- Rb2SnS3 (C2/m, monoclinic): r²SCAN+rVV10 shifted to the HSE06 gap direct absorption onset at α = 1 μm⁻¹ 3.46 eV, calculated energy difference ΔE (absorption onset minus band gap) 0.05 eV, direct absorption onset at α = 10 μm⁻¹ 3.97 eV, direct absorption coefficient at 589 nm 0.00 per μm, maximum theoretical PV efficiency for a 0.5-micrometer-thick absorber (direct absorption only) 1.4 %
- RbMg2Zn2P3 (R-3m, rhombohedral): r²SCAN shifted to the HSE06 gap refractive index extrapolated to infinite wavelength 2.92, ion-clamped dielectric constant 8.52, RI at 589 nm 3.25, long-wavelength refractive-index anisotropy 0.084, birefringence at 589 nm 0.608, direct absorption onset at α = 1 μm⁻¹ 0.97 eV
- RbPd(SO4)2 (C2/m, monoclinic): r²SCAN shifted to the HSE06 gap calculated energy difference ΔE (absorption onset minus band gap) 0.53 eV, direct absorption onset at α = 10 μm⁻¹ 2.82 eV, direct absorption coefficient at 589 nm 0.00 per μm, maximum theoretical PV efficiency for a 0.5-micrometer-thick absorber (direct absorption only) 7.6 %
- CaMg14Zr (P4/mmm): r2SCAN meta-GGA optical dielectric constant (real part, 633 nm) -20, imaginary part of the dielectric function at 633 nm 20
- Sr4IrGa (C2/c, monoclinic): r2SCAN meta-GGA intraband plasma frequency 1.88 eV, rms band velocity at the Fermi level 3.70 ×10⁵ m/s, resistivity–mean free path product (ρλ) 56.2 ×10⁻¹⁶ Ω m², minimum plasma frequency 1.54 eV, largest intraband plasma frequency 2.34 eV, figure of merit ρλ along the optimal transport axis 40.5 ×10⁻¹⁶ Ω m²
- VMoPt14 (P4/mmm, tetragonal): r2SCAN meta-GGA volume 15.1 A^3/atom
- La2Rh3GeSi4 (P-4m2, tetragonal): r2SCAN meta-GGA volume 18.0 A^3/atom
- Sc2Pt3Si2 (Pbam, orthorhombic): r2SCAN meta-GGA Fermi-level density of states 0.17 per eV per atom
- SrGa2Ge2O8 (P21/c, monoclinic): r2SCAN meta-GGA elastic shear modulus 29.1 GPa, Young modulus 76.8 GPa, Poisson ratio (ν) 0.32, crystal density 4.33 g/cc, B 69.2 GPa, A_U 0.60
- PrPt (Pnma, orthorhombic): r2SCAN meta-GGA volume 24.6 A^3/atom
- SrHgI2 (R-3m, rhombohedral): HSE06 hybrid DFT calculated minimum direct band gap 3.99 eV, calculated E_gap with SO coupling 3.82 eV, calculated min. direct gap (incl. SOC) 3.88 eV
- La2Rh4SbAs3 (P-4m2, tetragonal): r2SCAN meta-GGA spin contribution to the total magnetic moment with SOC 0.80 μB per formula unit
- Sc4PS3 (Cmmm, orthorhombic): r2SCAN meta-GGA minimum scandium–phosphorus bond distance d_min 2.56 Å, minimum scandium–sulfur bond distance d_min 2.62 Å
- aluminium (Im-3m, cubic): r2SCAN meta-GGA 400–700 nm absorption cross section per volume of a sphere in water in the small-particle limit 1.3 μm²/μm³, 700–1350 nm absorption cross section per volume of a sphere in water in the small-particle limit 0.43 μm²/μm³
- YAg2SbSe4 (P2/m): r2SCAN meta-GGA elastic constant C44 28.8 GPa, elastic constant C55 17.8 GPa, elastic constant C66 14.4 GPa, elastic constant C15 -0.1 GPa, elastic constant C25 2.0 GPa, elastic constant C35 -9.4 GPa
- Ca2InSn (P21/m, monoclinic): r2SCAN meta-GGA Ca-3d N(E_F) per eV per Ca atom 0.30, In-5s N(E_F) per eV per In atom 0.014, In-5p N(E_F) per eV per In atom 0.58, Sn-5s N(E_F) per eV per Sn atom 0.007, Sn-5p N(E_F) per eV per Sn atom 0.25
- Co5AlO8 (R-3m, rhombohedral): r²SCAN+U density of states effective mass for electrons 2.2 mₑ, conduction-band effective DOS at 300 K 7.9e+19 cm⁻³, gap to the next-higher conduction band in the same spin channel 0.11 eV, effective hole mass 7.4 mₑ, hole density-of-states effective mass 17 mₑ, effective DOS N_v (T = 300 K) 1.8e+21 cm⁻³
- Cu11Zn (P2/m): r2SCAN meta-GGA optical dielectric constant (real part, 633 nm) -11, imaginary part of the dielectric function at 633 nm 6.7
- C13H14BrNO2S2 (P-1): r²SCAN + SOC energy separation of the spin-split valence bands 0.00 meV, α (VB spin splitting) 0.00 eV Å, magnitude of the conduction-band spin splitting 0.00 meV, conduction-band spin-splitting coefficient α 0.00 eV Å
- CuAmCl6 (C2/m, monoclinic): r²SCAN+rVV10 absolute local spin moment on Cu including SOC 0.61 μ_B, absolute local spin moment on Am including SOC 4.94 μ_B, spin contribution to the total magnetic moment with SOC 3.85 μB per formula unit
- Eu2BN2Br (R-3m, rhombohedral): r2SCAN meta-GGA magnetization 1.31 T
- Ti2NiAl (I4/mmm, tetragonal): r2SCAN meta-GGA electric field gradient (EFG) V_zz at nickel nuclei 1.99 ×10²¹ V/m², Ni quadrupolar asymmetry parameter η_Q 0.00, magnitude of the Ni quadrupole coupling constant 7.79 MHz, frequency of the uppermost Ni NQR line 3.89 MHz, electric field gradient (EFG) V_zz at aluminum nuclei 0.08 ×10²¹ V/m², Al quadrupolar asymmetry parameter η_Q 0.00
- ScRh5Zn4 (P4/mmm): r2SCAN meta-GGA Fermi-level density of states 0.41 per eV per atom
- ZrRh (Pnma, orthorhombic): r2SCAN meta-GGA (remark: metallic, and in good metals electrons carry most of the heat) electronic heat conductivity λ_e at 300 K by the Wiedemann–Franz–Lorenz law 23 W/(m·K), Pugh's ratio B/G 3.32, longitudinal elastic wave velocity (v_l) 5.13 km/s, shear sound velocity 2.38 km/s, average speed of sound 2.68 km/s, Θ_D 304 K, κ_L,min 0.80 W/(m·K); vs experiment: ZrRh (phase not stated): Debye temperature 300 K (calorimetric)
- Pt5CdSb (P4/mmm, tetragonal): r2SCAN meta-GGA calculated E_gap with SO coupling 0.00 eV
- Y2W4Ni3C3 (C2/c, monoclinic): r2SCAN meta-GGA C 2p orbital occupancy per atom 3.2, mean energy of the filled carbon 2p states measured from the Fermi level -5.08 eV
- Eu3TaAs3O (Pnma, orthorhombic): r²SCAN+rVV10 electric field gradient (EFG) V_zz at tantalum nuclei -14.4 ×10²¹ V/m², Ta quadrupolar asymmetry parameter η_Q 0.84, magnitude of the Ta quadrupole coupling constant 1102 MHz, frequency of the uppermost Ta NQR line 218 MHz, electric field gradient (EFG) V_zz at oxygen nuclei -0.18 ×10²¹ V/m², O quadrupolar asymmetry parameter η_Q 0.86
- Zr2RuPt5 (Pbam, orthorhombic): r2SCAN meta-GGA volume 16.0 A^3/atom
- C21H14N4 (P-1, triclinic): r²SCAN+rVV10 effective mass of electrons at an angle of 10° to [01−1] 6.2 mₑ, effective mass of electrons at an angle of 14° to [1−1−1] 7.9 mₑ, effective mass of electrons at an angle of 23° to [110] 12 mₑ
- Y6Sb5Se (C2/m): r²SCAN+rVV10 L* (CIELAB colour) 68, a* value 0.00, yellowness (b*) 1, C* (CIELAB color) 1
- WPt12Cu3 (P4/mmm, tetragonal): r2SCAN meta-GGA electric field gradient (EFG) V_zz at tungsten nuclei 2.08 ×10²¹ V/m², W quadrupolar asymmetry parameter η_Q 0.00
- Na5TcO4F2 (Amm2, orthorhombic): r2SCAN meta-GGA average spin moment per Tc atom including induced moments 2 μ_B